First-principles data

1. hydroxylated α-Al2O3(0001), with 15.3 bridging OH per nm², C atom (in C5HF6O2, which has no bond to the surface; bonded to O and 2 C; one of 2 alike) of reacted hexafluoroacetylacetone (enol) (split into C5HF6O2 (with no bond to the surface) and H (on O)), coverage 0.73 per nm²: HSE06 ΔSCF on r²SCAN+rVV10 geometries (remark: its lab check passed, but had no case like this; other products may be lower; less sure, as electrons probably drifted into a level that the hole pulls down) C 1s core-electron binding energy (CEBE) from the adsorbate-free substrate's vacuum level on a scale anchored to one measured line 291.86 eV
2. trimethylsilylated α-cristobalite SiO₂(101) (2.4 OSiMe3/nm², 2.4 OH/nm²), C atom (bonded to 3 H and Al; one of 2 alike) of intact adsorbed AlMe2Cl, θ = 0.61 nm⁻²: HSE06 ΔSCF on r²SCAN+rVV10 geometries (remark: its lab check passed, but had no case like this; one of several forms of this termination) C 1s core-electron binding energy (CEBE) from the adsorbate-free substrate's vacuum level on a scale anchored to one measured line 288.06 eV
3. pristine iridium (111) substrate, C atom (bonded to 3 H and C; C-C 1.51 Å) of intact adsorbed acetylacetone (enol), θ = 0.98 nm⁻²: RPBE ΔSCF on r²SCAN+rVV10 geometries (remark: its lab check passed, but had no case like this) carbon 1s electron binding energy below the Fermi level after calibration against a single experimental peak 284.16 eV
4. clean TiN(100), C atom (bonded to 3 H and N; one of 10 alike) of intact adsorbed Ta(NMe2)5, θ = 0.86 nm⁻²: r²SCAN ΔSCF on r²SCAN+rVV10 geometries (remark: its lab check passed, but had no case like this; the hole is probably overscreened in this small cell) carbon 1s electron binding energy below the Fermi level after calibration against a single experimental peak 286.17 eV
5. pristine (001) facet of C54-type TiSi₂, C atom (bonded to 3 H and Pt, and to Ti of the surface) of intact adsorbed Pt(MeCp)Me3, θ = 0.64 nm⁻²: RPBE ΔSCF on r²SCAN+rVV10 geometries (remark: its lab check passed, but had no case like this; the thin slab distorts; the surface is metastable, as it has a lower form; partly dissociated, with a bond stretched by over 18%; at best metastable, as a reacted form is lower) carbon 1s electron binding energy below the Fermi level after calibration against a single experimental peak 284.40 eV
6. (0001) face of beta-Si₃N₄ bearing 6.0 NH₂ and 6.0 NH species per square nanometre, C atom (in C6H18HfN3; bonded to 3 H and N; one of 2 alike) of the adsorbed product of the step N-Hf(NEtMe)3* + NH3 → N-Hf(NH2)(NEtMe)2* + HNEtMe (earlier: Hf(NEtMe)4 binds at N-H and loses NEtMe as HNEtMe), θ = 0.67 nm⁻²: PBEsol ΔSCF on r²SCAN+rVV10 geometries (remark: its lab check passed, but had no case like this; the product may have lower forms) C 1s core-electron binding energy (CEBE) from the adsorbate-free substrate's vacuum level on a scale anchored to one measured line 289.20 eV
7. Si₀.₅Ge₀.₅(100)-(2×1) with the dangling bond of every dimer atom saturated by one H, C atom (in C2H5; bonded to 3 H and C) of reacted AlEt3 (split into C4H10Al (on Ge) and C2H5 (on Si)), θ = 0.82 nm⁻²: PBEsol ΔSCF on r²SCAN+rVV10 geometries (remark: its lab check passed, but had no case like this; one random arrangement of the alloy; other products may be lower) C 1s core-electron binding energy (CEBE) from the adsorbate-free substrate's vacuum level on a scale anchored to one measured line 289.91 eV
8. gaseous ethanethiol (EtSH), C atom (bonded to 3 H and C), free molecule: r²SCAN ΔSCF on r²SCAN+rVV10 geometries carbon 1s ionisation energy referred to the vacuum level and calibrated against one measured line 290.90 eV, carbon 1s core-electron binding energy shift (ΔCEBE) from C bonded to 4 H in gaseous CH₄ 0.06 eV, initial-state contribution to the C 1s core-level shift relative to C bonded to 4 H in gas-phase CH₄ 0.60 eV, final-state relaxation contribution to the C 1s chemical shift from carbon bonded to 4 hydrogen atoms in the free CH₄ molecule -0.54 eV